Q: What does SOGGA give for tetragonal TaTi2Sb [P4/mmm]?
A: The DOS within ~0.2 eV of EF is 0.753 states/eV per atom and the mean carrier speed at the Fermi energy is 3.303 10⁵ m/s.

Q: What does HSE06 give for the (311) surface of Ta [Im-3m] (3.5 Å film)?
A: The DOS within ~0.2 eV of EF is 0.929 states/eV per atom.

Q: What does r²SCAN+rVV10 give for a two-dimensional (2D) nanosheet of monoclinic CuClI [C2/m] (2 layers)?
A: The DOS within ~0.2 eV of EF is 0.625 states/eV per atom.

Task: estimate the BEEF-vdW result for tetragonal InRh4Mg5 [P4/mmm].
Answer: DOS within ~0.2 eV of EF 0.484 states/eV per atom

Task: estimate the r²SCAN+rVV10 result for TaPt2 [Cmcm].
Answer: DOS within ~0.2 eV of EF 0.349 states/eV per atom

Task: estimate the EV93 result for the (10-10) surface plane of rhombohedral Rh2BaSb [R-3m] (7.8 Å film) (remark: doubtful: the average over energy may be far from the value at the Fermi level itself, and can even change the other way).
Answer: DOS within ~0.2 eV of EF 0.561 states/eV per atom

Task: estimate the optB86b-vdW result for the (100) surface plane of tetragonal USi2 [I41/amd] (7.7 Å film).
Answer: DOS within ~0.2 eV of EF 2.430 states/eV per atom

Q: What does r²SCAN+rVV10 give for the (001) surface of TiNb [P4/nmm] (19.3 Å film)?
A: The DOS within ~0.2 eV of EF is 1.444 states/eV per atom.

Q: What does r²SCAN give for the (100) surface plane of tetragonal CuPd2Fe [I4/mmm] (3.9 Å film)?
A: The DOS within ~0.2 eV of EF is 0.628 states/eV per atom, the DOS spin polarization near EF is -53.06 % and the largest on-site spin moment is 3.467 μB.

Task: estimate the r²SCAN result for the (110) surface of Ta4Ru5Zn [P4/mmm] (6.7 Å film) (remark: doubtful).
Answer: DOS within ~0.2 eV of EF 0.695 states/eV per atom

Q: What does vdW-DF-cx give for the (110) surface plane of tetragonal ZnPdNbTi [P4mm] (5.9 Å film)?
A: The DOS within ~0.2 eV of EF is 0.934 states/eV per atom.

Q: What does r²SCAN give for the (11-20) surface plane of trigonal Zn2AgAu2Sr [P-3m1] (6.7 Å film) (remark: doubtful)?
A: The DOS within ~0.2 eV of EF is 0.254 states/eV per atom.

Task: estimate the HLE17 result for Nb3MoRu2 [P4/mmm] (remark: doubtful).
Answer: DOS within ~0.2 eV of EF 0.943 states/eV per atom

Task: estimate the r²SCAN+rVV10 result for tetragonal NiIr4W5 [P4/mmm].
Answer: DOS within ~0.2 eV of EF 0.515 states/eV per atom

Q: What does r²SCAN+D3(BJ) give for the (010) surface plane of monoclinic In4La3Mg2 [C2/m] (5.0 Å film)?
A: The DOS within ~0.2 eV of EF is 0.961 states/eV per atom.

Q: What does r²SCAN give for tetragonal Ni4Pd4Rh [I4/mmm]?
A: The DOS within ~0.2 eV of EF is 0.993 states/eV per atom, the DOS spin polarization near EF is -74.60 %, the polycrystalline shear modulus in the Voigt-Reuss-Hill approximation is 73.85 GPa, the Hill-averaged Young's modulus is 196.9 GPa, the second-order elastic constant C11 is 284.9 GPa and the second-order elastic constant C12 is 141.1 GPa.

Task: estimate the HSE06 result for a (100) slab of PdSc2Si2 (about 13 Å thick (on the ordered crystal's own axes), with Mg for the outermost Sc).
Answer: DOS within ~0.2 eV of EF 0.398 states/eV per atom

Q: What does v2-sregTM give for cubic AlRuVTa [F-43m]?
A: The DOS within ~0.2 eV of EF is 0.187 states/eV per atom, the mean carrier speed at the Fermi energy is 2.573 10⁵ m/s, the DOS spin polarization near EF is -30.25 % and the largest on-site spin moment is 2.143 μB.

Task: estimate the HSE06 result for tetragonal MoTa3 [P4/nmm].
Answer: DOS within ~0.2 eV of EF 0.941 states/eV per atom

Q: What does PBEsol give for the (100) surface plane of tetragonal Ga2Zn2Y [P4/nmm] (4.1 Å film) (remark: doubtful)?
A: The DOS within ~0.2 eV of EF is 0.482 states/eV per atom.

Task: estimate the PBEsol result for a (110) slab of Zr4NS (about 8 Å thick ({100} on the underlying tetragonal axes)).
Answer: DOS within ~0.2 eV of EF 0.980 states/eV per atom

Task: estimate the rev-vdW-DF2 result for the (100) surface plane of monoclinic RuLa2Ca [C2/m] (12.6 Å film).
Answer: DOS within ~0.2 eV of EF 0.770 states/eV per atom

Q: What does PBEsol give for the (010) surface plane of orthorhombic ordered Ta0.5Nb0.5Au [Cmm2] (4.2 Å film)?
A: The DOS within ~0.2 eV of EF is 0.684 states/eV per atom.

Task: estimate the HLE17 result for the (100) surface of MnFeHfSi2 [I-4m2] (5.5 Å film).
Answer: DOS within ~0.2 eV of EF 0.614 states/eV per atom, DOS spin polarization near EF 6.79 % and largest on-site spin moment 3.648 μB